DFT-LDA predicts that trigonal Mg2Cd2Se3Te (P3m1) has an elastic stiffness coefficient c13 of 36.50 GPa, an elastic stiffness coefficient c33 of 75.90 GPa and an elastic stiffness coefficient c44 of 12.24 GPa.
PBE+U gives tetragonal NaKNiF4 (I4mm) ((001) biaxial strain, ε = -2.4%) a maximum atom-resolved spin moment of 1.844 μ_B.
DFT-LDA gives Li2H2OTe (Pm) a heat of formation of -1.07 eV/atom.
DFT-LDA predicts that In2AlGaO6 (P-6m2) (remark: doubtful: it includes the strain energy of another functional's geometry) has a heat of formation of -2.45 eV/atom.